Compound; Space group; Case; Method; Result
Sc4Ti3WN8; Pmmn; (001) surface; r²SCAN; E_surf 1.89 J/m^2
Ni₇Sc₈Ba₂Sb₈S₂; P4̄m2, No. 115; -; PBEsol; K_0 88 GPa
chalcopyrite InAlAs2; I-42d; -; HSE06 with spin-orbit coupling where it matters, at 300 K; density of states effective mass of holes calculated with the HSE06 hybrid functional 0.65 mₑ
MgSr₄SiTe₂Se; P6₃/mmc, No. 194; -; r2SCANh; average volume per atom 32.6 Å³ per atom